Computed values

Formula & Case & Functional & Remark & ΔE_seg for the preferred segregation site, vs an interstitial site in bulk WSi2 (<0 = bound) [eV] \\
\hline
interstitial H at the coincidence interface of tetragonal WSi2(110) with Ta-terminated WC-type TaN(0001) & one solute atom per 0.71 nm², matched at 4:9 surface cells, rotated by 0.2°, TaN strained by 3.1% and 2.3% & DFT (PBEsol) & not checked against measurements; an idealized interface, with no sites tried inside the TaN & -1.37 \\
H interstitial at the (112)[1-10] symmetric tilt GB in C11b WSi2 & one segregated atom for every 0.82 nm² of boundary & RPBE & not checked against measurements & -1.05 \\
interstitial F segregated to the tetragonal WSi2(110)/TiN(111) interface with N termination of the TiN & one solute atom per 0.71 nm², with TiN strained 1.2% and 0.4% to fit a 4:9 surface-cell match at 0.2° rotation & RPBE & not checked against measurements; an idealized interface, with no sites tried inside the TiN & -5.55 \\
carbon incorporated interstitially at the coincidence phase boundary between (110)-oriented tetragonal WSi2 and Si-terminated, (111)-oriented cubic (3C) SiC & one solute atom per 0.71 nm², with SiC strained -1.7% and -2.5% to fit a 4:9 surface-cell match at 0.2° rotation & RPBE & not checked against measurements; an idealized interface, with no sites tried inside the SiC & -4.04 \\